With r²SCAN, we obtain for Sc3Ti3C4 (C2/m) a volume of 13.8 Å³/atom.
With r²SCAN+rVV10, we obtain for the (010) surface of Li3NbSe4 (Pna21) (remark: perhaps lowered by a distortion) a surface energy of 0.35 J/m2.
With r²SCAN+rVV10, we obtain for Ba5Tl2F12 (R-3m, No. 166) a volume of 20.6 Å³/atom.
With GGA-PBEsol, we obtain for ordered NiGa0.75Al0.25 (Im-3m, No. 229) a density of 8.27 g/cm³ and a states at Fermi level of 0.42 per eV per atom.
With rev-vdW-DF2, we obtain for Ga3O4F (C2/m, No. 12) a formation energy of -2.06 eV/atom.
With r²SCAN+U, we obtain for W4Nb4GaCs3O24 (P1, No. 1) a formation energy of -2.55 eV/atom.
With r²SCAN, we obtain for ordered Sc0.2Ga0.8N (Cmc21, No. 36) a formation energy of -0.86 eV/atom.
With r²SCAN+U, we obtain for nickel(II) pyrovanadate (Ni2V2O7) (P21/c, No. 14) (remark: the magnetic order is undecided) a largest atomic moment of 1.69 μB, a magnetisation of 0.00 T and a lead of parallel spins over the best other order of -3 meV per magnetic atom.
With r²SCAN+U+rVV10, we obtain for the (1 0 0) VTaO5 surface (C2/c, No. 15) a surface energy of 0.84 J/m2.
Calculations on Zr5O6S4 (I4/mmm) with the Wannier-Mott model (on r²SCAN's masses and permittivity) (remark: by the Wannier-Mott model) yield a calculated binding energy of the exciton that the optical gap counts of 0.05 eV.
Calculations on InGaI4 (Pnna) with HSE yield a calculated band gap of 2.34 eV.
Calculations on IrRh3Bi4SrBa7O20 (P1, No. 1) with r²SCAN+rVV10 yield a magnetic moment of 0.00 μB/atom.
With r²SCAN, we obtain for the (131) surface of TiAl2Ge (Cmcm) a surface energy of 0.81 J/m2.
Calculations on Pt4Mg2Si (P4/mmm, No. 123) with r²SCAN yield a density of 13.11 g/cm³, an energy above competing phases of 47 meV/atom, a cohesive energy of 5.21 eV/atom and a states at Fermi level of 0.25 per eV per atom.
Calculations on W3O12S (P21/c, No. 14) with HSE06+D3 yield a calculated least direct gap of 2.50 eV, a calculated band gap with spin-orbit coupling of 2.42 eV, a density of 6.32 g/cm³ and an energy above competing phases of 27 meV/atom.
With r²SCAN+rVV10, we obtain for HfMg2Se4 (P4122, No. 91) a binding energy of a hydrogen-like donor of 49.2 meV, an orbital radius of a hydrogen-like donor of 10.0 Å and a static permittivity that screens a point charge of 14.9.
Calculations on Bi4Ge5O17BF (Pm, No. 6) with r²SCANh yield a magnetic moment of 0.00 μB/atom.
With r²SCAN, we obtain for SnCo2Pa (Fm-3m, No. 225) a calculated band gap of 0.00 eV.
With HSE, we obtain for γ-magnesium orthogermanate a magnetic moment of 0.00 μB/atom.
With r²SCAN, we obtain for Ca2OSe (Pmmn) a formation energy of -2.72 eV/atom.
Calculations on YCuSn (F-43m) with r²SCAN yield a formation energy of -0.68 eV/atom.
With r²SCAN, we obtain for the (110) surface of CaSb2O4 (P42/mbc) a surface energy of 0.38 J/m2.
Calculations on CuIr (P63/mmc, No. 194) (spin-restricted) with r²SCAN yield a density of 16.19 g/cm³, a cohesive energy of 5.43 eV/atom and a states at Fermi level of 0.784 per eV per atom.
Calculations on In2CuAsS2 (I-4m2, No. 119) with r²SCAN yield an energy of the cheapest swap of two unlike atoms of 0.44 eV.